Calculations on F-43m ZnS(110) on I41/a BaAu2O4(112) with r2SCAN+rVV10 with HSE06 band edges yield a valence offset (film less substrate) of 0.498 eV and a conduction offset (film less substrate) of 0.897 eV.

With HSE06 with spin–orbit coupling, we obtain for GaAs/Al0.0625Ga0.9375As on GaAs(001) an electron barrier from the first layer into the second of 0.0318 eV, a hole barrier from the first layer into the second of 0.0374 eV, a theoretical first layer's gap of 1.30 eV and a theoretical second layer's gap of 1.37 eV.